Computed values

BaSrCl₄ [Pmn2₁]
functional: r2SCAN+rVV10
volume per atom: 27.2 A^3/atom

Cs₅Cd₃Tl₁₀ [Amm2]
functional: r2SCAN+rVV10
E_f: -0.17 eV/atom